Simulation summary

1. PtIr3 in I4/mmm, (100) surface plane, 5.8 Å thick film: r2SCAN surface energy per unit area 2.81 J/m2
2. Sn3AuPd12 in P4/mmm, neutral point defect V_{Pd} (site 2 of 5), 32-atom supercell, referenced to the pure elements: r²SCAN+SOC (remark: doubtful: it includes the strain energy of another functional's geometry) defect formation enthalpy ΔHf 1.20 eV
3. Ta2Ni3Zn in P63/mmc, (10-10) surface, 4.2 Å film: PBEsol surface energy per unit area 2.80 J/m2
4. Nb2Mo2O11 in R-3m, sheet, 2 layers: r²SCAN+D3(BJ) cleavage energy 0.52 J/m2